First-principles data

PuRh₂Si₂ (I4/mmm); DFT-r2SCAN; avg. imaginary dielectric constant from band-to-band transitions (800–2500 nm): 40.4; mean absorption cross section per unit volume of a small sphere in water at wavelengths from 700 to 1350 nm: 4.0 μm² per μm³; mean absorption cross section per unit volume of a small sphere in water at wavelengths from 400 to 700 nm: 17.0 μm² per μm³
Ag₂MnSiSe₄ (Pc), (101)-oriented surface; DFT-r2SCAN; surface formation energy: 0.37 J/m2
CaCd₂O₃ (Cmcm); DFT-r2SCAN; V/N: 15.6 A^3/atom
Li₃Sr₃Ni₄N₄ (Immm), (101)-oriented surface, spin polarisation off; DFT (LDA); work function φ: 2.81 eV
zinc-blende InP (F-43m); HSE06+D3; calculated lowest direct bandgap: 1.59 eV; calculated energy gap including spin-orbit interaction: 1.56 eV; ρ_calc: 4.89 g/cm3; decomposition energy (negative if stable): -197 meV atom⁻¹ [observed: band gap 1.34 eV (298 K), band gap 1.29 eV (zinc-blende), density 4.8 g/cm³ (given as specific gravity)]
MgBeGe2P4 (I-4); strained cells' stresses (r2SCAN); longitudinal (P-wave) modulus fed into AMSET: 144 GPa
Zn₂GeS₄ (I4̄2m), bands: hse06, direction: fastest, kelvin: 300, field: 100, length: 50; ensemble Monte Carlo (on r2SCAN's valleys corrected by HSE06); average electron transit velocity for the first 50 nm traveled in a 100 kV/cm field: 1.18 10⁷ cm/s; Monte Carlo electron mobility along the field: 250 cm² V⁻¹ s⁻¹
Cu₂HgSiTe₂Se₂ (C2); DFT-HSE06; V/N: 25.4 A^3/atom
CuAu-ordered CuInS₂ (P4̄m2), temperature: 300; DFT-r2SCAN; c-axis κ_lat at 300 K from first-principles Boltzmann transport (r²SCAN): 8.62 W/m·K [observed: CuInS2 (chalcopyrite, I-42d): thermal conductivity 0.037 W/(cm K), or 3.7 W/(m K)]
Bi₃GaTe₆ (R3m); HSE06+D3; ΔHf: -0.23 eV/atom
ZnMnO₃ (R3̄); r2SCAN+U; ρ_calc: 5.72 g/cm3; decomposition energy (negative if stable): 8 meV atom⁻¹
Y₂Os₅P₂ (P4/mmm); DFT-PBEsol; shear modulus G: 89 GPa; E-modulus: 234 GPa